DFT results

r2SCAN meta-GGA run on Zn8Cu3Sr3 (#71), point defect Al_{Zn} (4-fold site), 12.5% Al doping finished: a = 4.307 angstrom, b-axis lattice constant = 10.60 angstrom, c lattice constant = 12.37 angstrom, ⟨d⟩ from the doped site to its 4 NNs = 2.596 angstrom, volumetric strain based on volume per atom = 1.234 %
r2SCAN meta-GGA run on Cu5Zr (#191), point defect Mo_{Zr}, site fraction 1/6 finished: average DOS within approximately ±0.4 eV of the Fermi level = 0.661 states/eV per atom